Simulation summary

Q: What does HSE06 with spin–orbit coupling give for conduction electrons in Ba2AlH7 [C2/c, no. 15]?
A: The Seebeck coefficient α for a doping density of 1e+18/cm³ at 300 K is -609 μV K⁻¹, the Seebeck coefficient α for a doping density of 1e+19/cm³ at 300 K is -411 μV K⁻¹, the Seebeck coefficient α for a doping density of 1e+20/cm³ at 300 K is -219 μV K⁻¹ and the Seebeck coefficient α for a doping density of 1e+21/cm³ at 300 K is -63 μV K⁻¹.

Q: What does HSE06 with spin–orbit coupling give for hole transport in LaYCrN4 [P2_1/m, no. 11]?
A: The Seebeck coefficient α for a doping density of 1e+18/cm³ at 300 K is 609 μV K⁻¹, the Seebeck coefficient α for a doping density of 1e+19/cm³ at 300 K is 411 μV K⁻¹, the Seebeck coefficient α for a doping density of 1e+20/cm³ at 300 K is 218 μV K⁻¹ and the Seebeck coefficient α for a doping density of 1e+21/cm³ at 300 K is 65 μV K⁻¹.